uncovered (0001) face of ruthenium, C atom (bonded to H, 2 C and Hf; one of 5 alike) of intact adsorbed HfCp2Me2, θ = 0.99 nm⁻² by PBEsol ΔSCF on r2SCAN+rVV10 geometries (remark: not checked against measurements; at best metastable, as a reacted form is lower; a charge-transfer final state, so the main line may lie higher) → core-level C 1s binding-energy shift (relative to C bonded to H, 2 C and Hf in gaseous HfCp2Me2, after adding the adsorbate-free surface's work function) 0.15 eV
low quartz (O2Si), substitutional C impurity at the Si site complexed with a substitutional P impurity at the Si site, charge +1, atom: C with 3 O at 1.28 to 1.29 Å, part of the defect by HSE06 ΔSCF on r2SCAN geometries (remark: such values missed their lab check) → C 1s core-level binding energy shift relative to substitutional C on the Si site in charge state 0 1.20 eV
hydroxylated monoclinic HfO2(-111), with 2.3 terminal OH and 2.3 bridging OH per nm², C atom (in C4H13HfN2O; bonded to 3 H and N; one of 4 alike) of the adsorbed product of the step O-Hf(NMe2)3* + H2O → O-Hf(NMe2)2(OH)* + HNMe2 (earlier: Hf(NMe2)4 binds at O-H and loses NMe2 as HNMe2), coverage 0.76 per nm² by HSE06 ΔSCF on r2SCAN+rVV10 geometries (remark: not checked against measurements; the product may have lower forms) → ΔEB(C 1s) vs. C bonded to 3 H and 1 N in Hf(NMe2)4(g) -0.68 eV
uncovered (111) face of iridium, C atom (in C6H18N3Si; bonded to 3 H and N; C-N 1.45 Å) of reacted SiH(NMe2)3 (split into C6H18N3Si (on Ir) and H (on Ir)), θ = 0.98 nm⁻² by PBEsol ΔSCF on r2SCAN+rVV10 geometries (remark: not checked against measurements; other products may be lower; the hole is probably overscreened in this small cell) → C 1s XPS chemical shift vs. gas-phase SiH[N(CH3)2]3 (C bonded to 3 H and N) after adding the surface's pre-adsorption work function 0.16 eV